Calculated properties

crystal	symmetry	functional	result	experiment
zeolite Li-A(BW) (LiAlSiO4·H2O)	-	r2SCAN	lithium electric field gradient (Vzz) 0.039 ×10²¹ V/m²; EFG asymmetry parameter η at the Li site 0.26; absolute value of the nuclear quadrupole coupling constant of lithium 0.038 MHz; highest zero-field quadrupole resonance frequency of the Li nuclei 0.019 MHz; aluminum electric field gradient (Vzz) -0.72 ×10²¹ V/m²; EFG asymmetry parameter η at the Al site 0.38	-
Sn2Mg3Sr	C2/m	r2SCAN	strontium electric field gradient (Vzz) 3.03 ×10²¹ V/m²; EFG asymmetry parameter η at the Sr site 0.19; absolute value of the nuclear quadrupole coupling constant of strontium 22.3 MHz; highest zero-field quadrupole resonance frequency of the Sr nuclei 3.71 MHz	-
caesium nitrate (CsNO3)	Pmmn	r²SCAN shifted to the HSE06 gap	a-axis refractive index at 589 nm 1.46; refractive index along the b axis at 589 nm 1.70; nc(589 nm) 1.69	CsNO3 (P31): refractive index = 1.55 (at 589 nm, in the basal plane, 298 K); CsNO3 (trigonal, P31m): refractive index = 1.56 (at 589 nm, along c)
ThSe2Cl2	C2/m	r²SCAN+rVV10	electron effective mass 0.47 m0	-
Al3AgPd4La2	P-4m2	r2SCAN	CIE L* 80; CIELAB a* 0.00; CIELAB b* (+ yellow, − blue) 10; CIE 1976 a,b chroma 10	-
Cu2RhY	I4/mmm	r2SCAN	optical absorption per unit volume of a small spherical particle in water between 400 and 700 nm 12 μm²/μm³; optical absorption per unit volume of a small spherical particle in water between 700 and 1350 nm 5.5 μm²/μm³	-
KCuIrBr6	C2	r²SCAN+rVV10	cell volume per atom 29.5 Å^3/atom	-
Ga2Au2Y	I4/mmm	r2SCAN	CIE L* 79; CIELAB a* -3; CIELAB b* (+ yellow, − blue) -1; CIE 1976 a,b chroma 4	-
GaPd14Mg	P4/mmm	r2SCAN	imaginary part of the interband dielectric function at 3 eV 10; imaginary part of the interband dielectric function at 5 eV 5.4	-
Ag5LaBa2Se6	C2/m	HSE06	calculated energy gap 1.96 eV	-
ZrInCuSeS2	Cmcm	r2SCAN	electron effective mass along the a axis 0.33 m0; electron effective mass along the c axis 2.0 m0; effective mass of electrons along the crystallographic b axis 9.3 m0	-
tetrafluorobenzoquinone (C6O2F4)	P21/c	r²SCAN+rVV10	dNN(C–O) 1.22 Å; dNN(C–F) 1.32 Å	-
laitakarite (Bi4Se3)	-	r²SCAN+rVV10	N(EF) 0.045 per eV per atom	-
Ga3Au4ScSr2	P-4m2	r2SCAN	strontium electric field gradient (Vzz) 2.32 ×10²¹ V/m²; EFG asymmetry parameter η at the Sr site 0.48; absolute value of the nuclear quadrupole coupling constant of strontium 17.1 MHz; highest zero-field quadrupole resonance frequency of the Sr nuclei 2.80 MHz; scandium electric field gradient (Vzz) 2.32 ×10²¹ V/m²; EFG asymmetry parameter η at the Sc site 0.00	-
AlAuAgCu	F-43m	r2SCAN	real part of the relative permittivity at 633 nm -12; imaginary part of the relative permittivity at 633 nm 1.6	-
Tc3Se4I	P21/c	r²SCAN+rVV10	iodine electric field gradient (Vzz) -51.5 ×10²¹ V/m²; EFG asymmetry parameter η at the I site 0.94; absolute value of the nuclear quadrupole coupling constant of iodine 856 MHz; highest zero-field quadrupole resonance frequency of the I nuclei 229 MHz	-
LaYCoCu	Amm2	r2SCAN	mean Bader basin volume V_Bader of La 24.7 Å^3; mean Bader basin volume V_Bader of Y 18.3 Å^3; mean Bader basin volume V_Bader of Co 23.9 Å^3; mean Bader basin volume V_Bader of Cu 23.4 Å^3	-
CaPdZn	C2/m	r2SCAN	calculated energy gap 0.00 eV	-
GaZnNi2	P4/mmm	r2SCAN	cell volume per atom 11.8 Å^3/atom	-
NpMg2Na3O6	C2/m	r²SCAN+U	net magnetic moment μ 0.17 μB per atom	-
Fe6HfGe4Si2	P6/mmm	r2SCAN	ΔEf -0.26 eV per atom	-
Rh3Pt2Cu	C2/m	r2SCAN	mean Bader basin volume V_Bader of Rh 13.8 Å^3; mean Bader basin volume V_Bader of Pt 16.3 Å^3; mean Bader basin volume V_Bader of Cu 10.3 Å^3	-
Pt4HfCa3	P4/mmm	r2SCAN	C11 123 GPa; C12 89.6 GPa; C13 66.2 GPa; C33 136 GPa; C44 39.2 GPa; C66 44.5 GPa	-
InZr3Sc3	P63/m	r2SCAN	maximum spin moment within an atomic sphere 0.27 Bohr magnetons	-
CuPd8La3	R3m	r2SCAN	mean net atomic charge of La from Bader analysis 1.51 e; mean net atomic charge of Pd from Bader analysis -0.55 e; mean net atomic charge of Cu from Bader analysis -0.14 e	-
PtNa3F7	Cm	r²SCAN+SOC	spin splitting ΔEVB 4 meV; CB spin splitting 0.00 meV	-
Pd5InBi2	I4/mmm	r2SCAN	width of the hyperbolic frequency range 0.00 eV; average imaginary part of the interband relative permittivity (800–2500 nm) 47	-
AgYSe2	P-421m	r2SCAN	pressure coefficient of the band gap dE_g/dP -11.7 meV/GPa; calculated derivative of the band gap with respect to ln V 0.68 eV; calculated dE_g^dir/d ln V 0.68 eV; bulk modulus (K) 58.6 GPa	-
Ta4W2Al3C3	C2/c	r2SCAN	number of electrons in occupied 5d states per Ta atom 4.0; Ta 5d-band center vs. EF (occupied states) -3.78 eV; number of electrons in occupied 5d states per W atom 4.9; W 5d-band center vs. EF (occupied states) -3.74 eV; number of electrons in occupied 3p states per Al atom 2.2; Al 3p-band center vs. EF (occupied states) -3.85 eV	-
monazite-type strontium selenate	-	r2SCAN	VB1–VB2 splitting 0.00 eV	-
Pd3Se2	Cmcm	r2SCAN	N(EF) 0.54 per eV per atom	-
Pd3Mg5	P-62m	r2SCAN	intraband plasma frequency 6.18 eV; root-mean-square Fermi velocity 8.37 ×10⁵ m/s; figure of merit ρ0λ 11.8 ×10⁻¹⁶ Ω m²; ωp,min 5.59 eV; maximum plasma frequency 6.46 eV; resistivity × MFP along the best axis 11.7 ×10⁻¹⁶ Ω m²	-